Calculated properties

Task: estimate the transition-state theory on r2SCAN+rVV10 result for the reaction MoCp2H2 → MoH(C5H5)2* + H* (MoCp2H2 = bis(cyclopentadienyl)dihydridomolybdenum) on bare tungsten(110) (1.13 nm² supercell, gas pressure 10 Pa) (remark: this method missed its lab check on sticking probabilities).
Answer: common logarithm of the rate coefficient for the reverse process (per second) at 250 °C 7.8 and log10 of the reaction probability at 250 °C 0.0

Task: estimate the r2SCAN+rVV10 result for Co grown pseudomorphically on clean θ-TaN(0001) with Ta termination (film thickness of 3 monolayers) (remark: the slab's magnetism may be an artefact).
Answer: electron work function 4.16 eV, shortest interfacial bond length to substrate Ta 2.66 angstrom, Bader charge per atom in the first layer -0.30 e, surface-layer spin moment per atom, magnitude, from Hirshfeld analysis 2.16 Bohr magnetons and d-band center of the top layer relative to the Fermi level -1.96 eV

Q: What does B2GP-PLYP-D3(BJ)//ωB97X-D3(BJ) give for gaseous WO2Et2 (name: diethyldioxotungsten) (remark: not checked against measurements)?
A: The adiabatic ionization potential with rearrangement of the cation is 9.34 eV, the electron affinity (vertical) is 0.40 eV, the adiabatic electron affinity (EA_a) is 1.06 eV and the E(neutral) − E(anion) at the anion's equilibrium geometry is 1.68 eV.

Q: What does ωB97M(2)//PBE0-D3(BJ) give for the gas-phase reaction Nb3F15 → 3 NbF5 (remark: not checked against measurements)?
A: The ΔH_298 of dissociation is 193.4 kJ/mol.